amorphous In-Zn oxide (In:Zn = 5:1), O atom (bonded to 4 In at 2.17 to 2.40 Å), defect-free, quenched sample 3
functional: r2SCAN with semicore states
remark: such values missed their lab check; a learned potential made the glass
C_Q (e²qQ/h) of ¹⁷O: 3.29 MHz

amorphous Ga-Zn-O with Ga:Zn = 1:2, O atom (bonded to 1 Ga and 3 Zn; 3.79 Å from the defect) at an O vacancy (charge +2; the missing O was bonded to 2 Ga and 2 Zn; nearest metals Zn at 2.1 Å, Ga at 2.5 Å, Ga at 2.6 Å, Ga at 2.6 Å and Zn at 2.7 Å)
functional: LAK on r2SCAN geometries
remark: such values missed their lab check; a learned potential made the glass
C_Q (e²qQ/h) of ¹⁷O: -1.80 MHz

non-crystalline In–Ga–Zn oxide with [In]:[Ga]:[Zn] = 1:1:2, O atom (bonded to 1 In, 1 Ga and 1 Zn; 3.90 Å from the defect) at an O vacancy (charge +2; the missing O was bonded to 1 In and 2 Zn; nearest metals Zn at 2.0 Å, Zn at 2.4 Å, In at 2.7 Å, Ga at 3.1 Å and Ga at 3.5 Å)
functional: DFT (r2SCAN)
remark: such values missed their lab check; a learned potential made the glass
C_Q (e²qQ/h) of ¹⁷O: 5.78 MHz
quadrupolar asymmetry: 0.31

non-crystalline In–Ga–Zn oxide with [In]:[Ga]:[Zn] = 1:4:1, O atom (bonded to 3 Ga; 2.59 Å from the defect) at an O vacancy holding one H (charge +1; as H on metal; the missing O was bonded to 2 Ga and 1 Zn; nearest metals Ga at 1.7 Å, Ga at 2.2 Å, Zn at 2.7 Å, Ga at 2.9 Å and Ga at 3.5 Å)
functional: LAK on r2SCAN geometries
remark: such values missed their lab check; a learned potential made the glass
C_Q (e²qQ/h) of ¹⁷O: 4.29 MHz

non-crystalline In–Ga–Zn oxide with [In]:[Ga]:[Zn] = 2:1:3, O atom (bonded to 3 In and 1 Zn; 3.06 Å from the defect) at an O vacancy holding one H (charge -1; as H on metal; the missing O was bonded to 2 In and 2 Zn; nearest metals In at 2.2 Å, In at 2.3 Å, Zn at 2.4 Å, Ga at 2.9 Å and Zn at 3.0 Å)
functional: LAK on r2SCAN geometries
remark: such values missed their lab check; a learned potential made the glass; it may ionize in a larger cell; metals trap two of the electrons, and in HSE06 such forms are almost never as stable as charge +1
C_Q (e²qQ/h) of ¹⁷O: 2.22 MHz

amorphous In-Ga oxide (In:Ga = 1:2), O atom (bonded to 3 In and 1 Ga; 2.60 Å from the defect) at an O vacancy holding one H (charge -1; as H on metal; the missing O was bonded to 1 In and 2 Ga; nearest metals Ga at 1.8 Å, In at 2.1 Å, Ga at 2.4 Å, In at 3.0 Å and Ga at 3.6 Å)
functional: DFT (r2SCAN)
remark: such values missed their lab check; a learned potential made the glass; it may ionize in a larger cell; metals trap two of the electrons, and in HSE06 such forms are almost never as stable as charge +1
C_Q (e²qQ/h) of ¹⁷O: 2.88 MHz
quadrupolar asymmetry: 0.19

non-crystalline In–Ga–Zn oxide with [In]:[Ga]:[Zn] = 1:3:6, O atom (bonded to 2 Ga and 1 Zn at 1.83 to 1.88 Å), defect-free quenched configuration #5
functional: r2SCAN with semicore states
remark: such values missed their lab check; a learned potential made the glass
C_Q (e²qQ/h) of ¹⁷O: 5.39 MHz

amorphous In-Ga-O with In:Ga = 3:1, O atom (bonded to 2 In and 1 Ga; 2.74 Å from the defect) at an O vacancy (charge +2; the missing O was bonded to 2 In and 1 Ga; nearest metals In at 2.3 Å, Ga at 2.3 Å, In at 2.4 Å, Ga at 3.2 Å and In at 3.4 Å)
functional: LAK on r2SCAN geometries
remark: such values missed their lab check; a learned potential made the glass; includes a lasting rearrangement of the glass
C_Q (e²qQ/h) of ¹⁷O: 5.60 MHz

amorphous Ga-Zn-O with Ga:Zn = 1:1, O atom (bonded to 3 Ga; 3.24 Å from the defect) at an O vacancy with one H 2.8 Å away (charge -1; as H on metal; the missing O was bonded to 2 Ga and 1 Zn; the metals nearest to the vacant site are Ga at 1.5 Å, Zn at 1.9 Å, Ga at 2.1 Å, Zn at 3.3 Å and Ga at 3.4 Å)
functional: LAK on r2SCAN geometries
remark: such values missed their lab check; a learned potential made the glass; metals trap two of the electrons
C_Q (e²qQ/h) of ¹⁷O: 5.30 MHz

non-crystalline In–Ga–Zn oxide with [In]:[Ga]:[Zn] = 4:1:1, O atom (bonded to 3 In and 1 Zn; 3.40 Å from the defect) at an O vacancy with one H 3.5 Å away (charge -1; as H on metal; the missing O was bonded to 2 In and 1 Ga; the metals nearest to the vacant site are In at 1.7 Å, In at 1.8 Å, In at 2.1 Å, In at 3.0 Å and In at 3.6 Å)
functional: DFT (r2SCAN)
remark: such values missed their lab check; a learned potential made the glass; it may ionize in a larger cell; metals trap two of the electrons, and in HSE06 such forms are almost never as stable as charge +1
C_Q (e²qQ/h) of ¹⁷O: 1.16 MHz
quadrupolar asymmetry: 0.48

non-crystalline In–Ga–Zn oxide with [In]:[Ga]:[Zn] = 3:1:1, O atom (bonded to 2 In, 1 Ga and 1 Zn; 3.79 Å from the defect) at interstitial H (charge +1; as a hydroxyl; nearest metals In at 2.5 Å, Ga at 2.6 Å, In at 2.7 Å, In at 2.7 Å and In at 2.7 Å)
functional: HSE06 on r2SCAN geometries
remark: such values missed their lab check; a learned potential made the glass
C_Q (e²qQ/h) of ¹⁷O: -4.35 MHz

amorphous In-Ga-Zn oxide (In:Ga:Zn = 10:1:1), O atom (bonded to 2 In and 1 Ga at 1.84 to 2.14 Å), defect-free, quenched sample 5
functional: r2SCAN with semicore states
remark: such values missed their lab check; a learned potential made the glass
C_Q (e²qQ/h) of ¹⁷O: 4.67 MHz

amorphous Ga-Zn-O with Ga:Zn = 2:1, O atom (bonded to 2 Ga and 1 Zn; 3.75 Å from the defect) at interstitial H (charge +1; as a hydroxyl; nearest metals Ga at 2.4 Å, Ga at 2.6 Å, Zn at 2.6 Å, Ga at 2.6 Å and Zn at 3.2 Å)
functional: LAK on r2SCAN geometries
remark: such values missed their lab check; a learned potential made the glass
C_Q (e²qQ/h) of ¹⁷O: 4.15 MHz

amorphous In-Zn-O with In:Zn = 1:2, O atom (bonded to 4 Zn; 3.11 Å from the defect) at interstitial H (charge -1; as H on metal; nearest metals Zn at 1.6 Å, In at 2.2 Å, Zn at 2.4 Å, Zn at 3.1 Å and In at 3.3 Å)
functional: DFT (r2SCAN)
remark: such values missed their lab check; a learned potential made the glass; usually not the lowest form at this charge
C_Q (e²qQ/h) of ¹⁷O: 2.70 MHz
quadrupolar asymmetry: 0.74

amorphous Ga-Zn-O with Ga:Zn = 5:1, O atom (bonded to 3 Ga; 3.84 Å from the defect) at interstitial H (charge +1; as a hydroxyl; nearest metals Ga at 2.3 Å, Zn at 2.3 Å, Ga at 2.7 Å, Ga at 3.0 Å and Ga at 3.6 Å)
functional: HSE06 on r2SCAN geometries
remark: such values missed their lab check; a learned potential made the glass
C_Q (e²qQ/h) of ¹⁷O: 4.66 MHz

amorphous In-Ga-O with In:Ga = 2:1, O atom (bonded to 3 In and 1 Ga; 3.94 Å from the defect) at an O vacancy with one H 2.6 Å away (charge -1; as H on metal; the missing O was bonded to 2 In and 1 Ga; the metals nearest to the vacant site are In at 1.4 Å, In at 1.9 Å, Ga at 2.2 Å, In at 3.4 Å and In at 3.4 Å)
functional: HSE06 on r2SCAN geometries
remark: such values missed their lab check; a learned potential made the glass; metals trap two of the electrons, and in HSE06 such forms are almost never as stable as charge +1
C_Q (e²qQ/h) of ¹⁷O: -2.06 MHz

amorphous Ga2O3, O atom (bonded to 3 Ga; 3.15 Å from the defect) at interstitial H (charge +1; as a hydroxyl; nearest metals Ga at 2.5 Å, Ga at 2.5 Å, Ga at 2.7 Å, Ga at 2.9 Å and Ga at 3.1 Å)
functional: LAK on r2SCAN geometries
remark: such values missed their lab check; a learned potential made the glass
C_Q (e²qQ/h) of ¹⁷O: 5.13 MHz

amorphous In-Ga-O with In:Ga = 1:1, O atom (bonded to 1 In and 2 Ga at 1.84 to 2.18 Å), defect-free quenched configuration #5
functional: LAK on r2SCAN geometries
remark: such values missed their lab check; a learned potential made the glass
C_Q (e²qQ/h) of ¹⁷O: 4.77 MHz

amorphous In-Zn-O with In:Zn = 1:1, O atom (bonded to 3 In and 2 Zn; 2.92 Å from the defect) at interstitial H (charge -1; as a hydroxyl; nearest metals Zn at 2.3 Å, Zn at 2.5 Å, In at 2.8 Å, Zn at 3.3 Å and In at 3.3 Å)
functional: HSE06 on r2SCAN geometries
remark: such values missed their lab check; a learned potential made the glass; it may ionize in a larger cell; metals trap two of the electrons, and in HSE06 such forms are almost never as stable as charge +1
C_Q (e²qQ/h) of ¹⁷O: 1.15 MHz

non-crystalline In–Ga–Zn oxide with [In]:[Ga]:[Zn] = 1:2:1, O atom (bonded to 2 Ga and 2 Zn at 1.85 to 2.17 Å), defect-free quenched configuration #8
functional: r2SCAN with semicore states
remark: such values missed their lab check; a learned potential made the glass
C_Q (e²qQ/h) of ¹⁷O: -2.04 MHz

amorphous InGaZnO4 of low density (5.53 g/cm³), O atom (neighbours Ga at 1.82 Å (which has 4 O), Zn at 1.91 Å (3 O), Zn at 2.04 Å (5 O); 3.03 Å from the defect) at an O vacancy holding one H (charge -1; as H on metal; the missing O was bonded to 3 In and 1 Zn; nearest metals Zn at 2.1 Å, In at 2.3 Å, In at 2.5 Å, In at 2.5 Å and In at 2.8 Å)
functional: LAK on r2SCAN geometries
remark: such values missed their lab check; a learned potential made the glass; it may ionize in a larger cell; metals trap two of the electrons, and in HSE06 such forms are almost never as stable as charge +1; the sign means little, as η is near 1
C_Q (e²qQ/h) of ¹⁷O: 4.24 MHz
quadrupolar asymmetry: 0.94

non-crystalline In–Ga–Zn oxide with [In]:[Ga]:[Zn] = 3:2:1, O atom (of a hydroxyl; neighbours Ga at 1.86 Å (which has 4 O), In at 2.21 Å (6 O); H at 1.027 Å; 1.03 Å from the defect) at interstitial H (charge -1; as a hydroxyl; nearest metals Ga at 2.3 Å, Zn at 2.6 Å, In at 2.7 Å, Ga at 2.7 Å and Ga at 3.0 Å)
functional: LAK on r2SCAN geometries
remark: such values missed their lab check; a learned potential made the glass; it may ionize in a larger cell; metals trap two of the electrons, and in HSE06 such forms are almost never as stable as charge +1
C_Q (e²qQ/h) of ¹⁷O: 4.17 MHz
quadrupolar asymmetry: 0.71

non-crystalline In–Ga–Zn oxide with [In]:[Ga]:[Zn] = 2:1:2, O atom (bonded to 1 In, 1 Ga and 1 Zn; 3.72 Å from the defect) at an O vacancy holding two H (charge +2; as one H on metal and a hydroxyl; the missing O was bonded to 2 In and 1 Zn; nearest metals In at 1.8 Å, Zn at 2.5 Å, Zn at 2.7 Å, In at 2.8 Å and Zn at 3.2 Å)
functional: HSE06 on r2SCAN geometries
remark: such values missed their lab check; a learned potential made the glass; the structure isn't a minimum in HSE06; includes a lasting rearrangement of the glass
C_Q (e²qQ/h) of ¹⁷O: 5.91 MHz

non-crystalline In–Ga–Zn oxide with [In]:[Ga]:[Zn] = 2:3:1, O atom (bonded to 3 Ga at 1.83 to 1.95 Å), defect-free quenched configuration #8
functional: LAK on r2SCAN geometries
remark: such values missed their lab check; a learned potential made the glass
C_Q (e²qQ/h) of ¹⁷O: 5.06 MHz

amorphous In-Ga-O with In:Ga = 1:5, O atom (bonded to 3 Ga at 1.86 to 1.91 Å), defect-free quenched configuration #6
functional: r2SCAN with semicore states
remark: such values missed their lab check; a learned potential made the glass
C_Q (e²qQ/h) of ¹⁷O: 7.23 MHz

amorphous In-Zn-O with In:Zn = 1:3, O atom (bonded to 1 In and 2 Zn; 3.08 Å from the defect) at an O vacancy holding two H (charge 0; as two H on metals; the missing O was bonded to 4 Zn; nearest metals Zn at 1.7 Å, Zn at 2.0 Å, Zn at 2.5 Å, Zn at 3.1 Å and Zn at 3.4 Å)
functional: HSE06 on r2SCAN geometries
remark: such values missed their lab check; a learned potential made the glass; includes a lasting rearrangement of the glass
C_Q (e²qQ/h) of ¹⁷O: 5.72 MHz

amorphous In-Zn-O with In:Zn = 2:1, O atom (bonded to 2 In and 2 Zn; 3.50 Å from the defect) at interstitial H (charge +1; as a hydroxyl; nearest metals Zn at 2.3 Å, In at 2.6 Å, In at 2.7 Å, In at 2.7 Å and In at 2.8 Å)
functional: DFT (r2SCAN)
remark: such values missed their lab check; a learned potential made the glass; the structure isn't a minimum in HSE06
C_Q (e²qQ/h) of ¹⁷O: -2.14 MHz
quadrupolar asymmetry: 0.72

non-crystalline In–Ga–Zn oxide with [In]:[Ga]:[Zn] = 2:1:1, O atom (bonded to 2 In and 1 Ga; 1.87 Å from the defect) at interstitial H (charge +1; as a hydroxyl; nearest metals Ga at 2.3 Å, In at 2.6 Å, In at 2.8 Å, Ga at 3.1 Å and In at 3.2 Å)
functional: HSE06 on r2SCAN geometries
remark: such values missed their lab check; a learned potential made the glass; includes a lasting rearrangement of the glass
C_Q (e²qQ/h) of ¹⁷O: 3.64 MHz

non-crystalline In–Ga–Zn oxide with [In]:[Ga]:[Zn] = 1:1:4, O atom (bonded to 1 In, 1 Ga and 1 Zn at 1.82 to 2.10 Å), defect-free quenched configuration #6
functional: LAK on r2SCAN geometries
remark: such values missed their lab check; a learned potential made the glass
C_Q (e²qQ/h) of ¹⁷O: 5.25 MHz